First-principles data

Q: What does r²SCAN+rVV10 give for KHgAuS2 in P2/c?
A: The hole mass (normal to the bc plane) is 0.73 m_e, the hole mass (along b) is 0.77 m_e and the hole mass (along c) is 1.2 m_e.